Calculated properties

When a cadmium-on-lithium substitution (Cd(Li)) in LiMgH3 (#148) (substitution level 1/8) is calculated with DFT (PBEsol), the substitution energy is 2.92 eV.